Calculated properties

According to MACE-MPA-0 (machine-learned potential), the point defect Sbᵢ⁰ in Ca1 Cl6 Sb1 Tl1 in P312 (27-atom simulation cell, with respect to the elemental phases) (remark: doubtful) has a formation energy of 1.54 eV.
According to GGA-PBEsol, the point defect Va(Si)⁰ (10-fold site) in Ge2 Ni3 Si2 Zr1 in Pm (32-atom simulation cell, with respect to the elemental phases) (remark: doubtful: a label or description may not fit the structure that was computed) has a formation energy of 0.64 eV.
According to rVV10, a neutral Se vacancy (site 5 of 8) in Hf4ZrS2Se8 in P3m1 (45-atom cell, from the pure elements) has a formation energy of 3.04 eV.
According to r2SCAN+SOC, the point defect Va(Au)⁰ in Ag5 Au2 Pd1 in Pbam (32-atom simulation cell, with respect to the elemental phases) (remark: doubtful: it includes the strain energy of another functional's geometry) has a formation energy of 1.13 eV.
According to GGA-PBEsol, the point defect Mn(Ge)⁰ in B1 Ge2 Mn6 in P31m (27-atom simulation cell, with respect to the elemental phases) (remark: doubtful) has a formation energy of 0.90 eV.
According to SevenNet-0 (machine-learned potential), the point defect Va(Rh)⁰ (4-fold site) in Ga1 Rh5 S8 in I4̄m2 (28-atom simulation cell, with respect to the elemental phases) has a formation energy of 0.78 eV.
According to GGA-PBEsol, the point defect Va(In)⁰ (next to 1 Au, 3 Pd and 6 Sn) in Au3 In3 Pd1 Sn3 in P3m1 (30-atom simulation cell, with respect to the elemental phases) has a formation energy of 1.37 eV.
According to PET-MAD-S 1.6 (machine-learned potential), the point defect Naᵢ⁰ in Cs1 Na2 P1 in Pmmn (32-atom simulation cell, with respect to the elemental phases) has a formation energy of 0.65 eV.
According to GGA-PBEsol, the point defect Hᵢ⁰ in Ta1 Ti1 W2 in P4mm (32-atom simulation cell, with respect to the elemental phases) has a formation energy of -0.66 eV.
At the SevenNet-l3i5 (machine-learned potential) level, the point defect Co(La)⁰ in Co1 La2 Mg1 Y1 in P4/mmm (30-atom simulation cell, with respect to the elemental phases) shows a formation energy of 2.05 eV.
At the GGA-PBEsol level, a neutral Sr vacancy in SrCaIr2Si2 in P4mm (24-atom cell, from the pure elements) shows a formation energy of 2.39 eV.
At the r²SCAN level, a neutral Ir-on-In antisite in IrInO4 in I41md (24-atom cell, from the pure elements) shows a formation energy of 1.33 eV.
At the GGA-PBEsol level, the point defect Va(Si)⁰ (4-fold site) in Ni1 Pt1 Si2 Ti2 in R3m (24-atom simulation cell, with respect to the elemental phases) shows a formation energy of 4.07 eV.
At the HSE level, a neutral U vacancy in UCdO4 in Cmmm (24-atom cell, from the pure elements) (remark: doubtful: it includes the strain energy of another functional's geometry) shows a formation energy of 24.14 eV.
At the GGA-PBEsol level, the point defect Va(Pt)⁰ (site 2 of 4) in Ca2 P3 Pt7 Sc1 in I4̄m2 (26-atom simulation cell, with respect to the elemental phases) shows a formation energy of 1.78 eV.
At the rVV10 level, the point defect Va(Ta)⁰ in Hf1 Se6 Ta1 Ti1 in P1 (36-atom simulation cell, with respect to the elemental phases) shows a formation energy of 2.78 eV.
According to HSE, the point defect Va(Mg)⁰ (next to 2 S and 2 Se) in Mg3 Pb3 S4 Se2 in C2 (36-atom simulation cell, with respect to the elemental phases) (remark: doubtful: it includes the strain energy of another functional's geometry) has a formation energy of 4.03 eV.
According to GGA-PBEsol, the point defect Bᵢ⁰ in Mg1 Pd4 Pt1 in Cmmm (36-atom simulation cell, with respect to the elemental phases) has a formation energy of -1.03 eV.
According to HSE, the point defect Va(O)⁰ (site 1 of 3) in O6 Ti2 Zr1 in C2 (36-atom simulation cell, with respect to the elemental phases) (remark: doubtful: it includes the strain energy of another functional's geometry) has a formation energy of 6.17 eV.
According to r²SCAN, the point defect Ag(Al)⁰ (12-fold site) in Ag4 Al8 Y1 in C2/m (26-atom simulation cell, with respect to the elemental phases) has a formation energy of -0.38 eV.
At the HSE level, a neutral Ni vacancy in Pd3NiSe4 in P42/m (32-atom cell, from the pure elements) (remark: doubtful: it includes the strain energy of another functional's geometry) shows a formation energy of 2.87 eV.
According to DFT-LDA, the point defect Va(Mg)⁰ (next to 1 Ca, 10 Mg and 1 Zr) in Ca1 Mg14 Zr1 in P6̄m2 (32-atom simulation cell, with respect to the elemental phases) (remark: doubtful: it includes the strain energy of another functional's geometry) has a formation energy of 0.85 eV.
According to PET-MAD-S 1.6 (machine-learned potential), the point defect Va(Zn)⁰ in Ga1 Ti2 Zn1 in P4/mmm (32-atom simulation cell, with respect to the elemental phases) has a formation energy of 2.00 eV.
According to GGA-PBEsol, the point defect Co(Al)⁰ in Al4 Co1 Ni2 Ti1 in P4/mmm (32-atom simulation cell, with respect to the elemental phases) has a formation energy of 0.70 eV.